Compound	Symmetry	Theory	Result
rocksalt indium(III) nitride	Fm3̄m	PET-OMAD-S (machine-learned potential)	shear modulus (Hill average) 99.70 GPa; Young's modulus (Hill average) 250.7 GPa; elastic constant C11 270.5 GPa; elastic constant C12 122.7 GPa; elastic constant C44 121.8 GPa; Poisson's ratio (Hill average) 0.257
YSc₂Sb₃	Immm	MACE-MPA-0 (machine-learned potential)	shear modulus (Hill average) 38.22 GPa; Young's modulus (Hill average) 95.32 GPa; highest zone-centre vibration of the computed cell 202.5 cm⁻¹; energy of mixing from YSb and ScSb in the Fm-3m structure 17.15 meV/atom; Poisson's ratio (Hill average) 0.247; longitudinal speed of sound in a polycrystal 4.520 km/s
CdBi2O6	Pmn21	MACE-MPA-0+D3(BJ) (machine-learned potential)	shear modulus (Hill average) 46.81 GPa; Young's modulus (Hill average) 120.6 GPa; highest zone-centre vibration of the computed cell 678.6 cm⁻¹; Poisson's ratio (Hill average) 0.288; longitudinal speed of sound in a polycrystal 4.453 km/s; transverse speed of sound in a polycrystal 2.428 km/s
Sr₂ZnTeO₆	Fm3̄m	PBEsol+U	shear modulus (Hill average) 75.35 GPa; Young's modulus (Hill average) 191.7 GPa; elastic constant C11 212.6 GPa; elastic constant C12 104.1 GPa; elastic constant C44 93.88 GPa; highest zone-centre vibration of the computed cell 756.1 cm⁻¹
In₄GaB₃Al₂Sb₁₀	C2	PET-OMat-S (machine-learned potential)	shear modulus (Hill average) 27.05 GPa; Young's modulus (Hill average) 68.96 GPa; highest zone-centre vibration of the computed cell 479.3 cm⁻¹; energy of mixing from In2Ga2AlSb5 and In2B2AlSb5 in the C2221 structure -14.47 meV/atom; Poisson's ratio (Hill average) 0.275; Vickers hardness (empirical estimate) 4.085 GPa
ThCoSn	P6̄2m	PET-OMat-S (machine-learned potential)	shear modulus (Hill average) 48.32 GPa; Young's modulus (Hill average) 126.2 GPa; elastic constant C11 159.5 GPa; elastic constant C12 74.19 GPa; elastic constant C13 84.35 GPa; elastic constant C33 171.8 GPa
Mg₂HfZrTi₂O₁₀	Cm	MACE-MPA-0+D3(BJ) (machine-learned potential)	shear modulus (Hill average) 63.48 GPa; Young's modulus (Hill average) 166.4 GPa; highest zone-centre vibration of the computed cell 728.0 cm⁻¹; energy of mixing from MgZrTiO5 and MgHfTiO5 in the Amm2 structure 0.081 meV/atom; Poisson's ratio (Hill average) 0.310; longitudinal speed of sound in a polycrystal 6.969 km/s
Mg₂GeZnO₄	P2/m	MACE-MPA-0 (machine-learned potential)	shear modulus (Hill average) 47.14 GPa; Young's modulus (Hill average) 126.3 GPa; highest zone-centre vibration of the computed cell 501.9 cm⁻¹; Poisson's ratio (Hill average) 0.339; longitudinal speed of sound in a polycrystal 6.365 km/s; transverse speed of sound in a polycrystal 3.139 km/s